ωB97M-V//ωB97X-D3(BJ) gives the metathesis reaction VOCl₃ + SiH₂I₂ → VOCl₂I + SiH₂ClI in the gas phase (remark: not checked against measurements) a H(products) − H(reactants) at 298 K of -10.8 kJ/mol, a molar Gibbs energy change on reaction at 100 °C and a pressure of 1 bar of -16.5 kJ/mol, a molar Gibbs energy change on reaction at 200 °C and a pressure of 1 bar of -18.0 kJ/mol, a molar Gibbs energy change on reaction at 300 °C and a pressure of 1 bar of -19.4 kJ/mol and a molar Gibbs energy change on reaction at 400 °C and a pressure of 1 bar of -20.8 kJ/mol.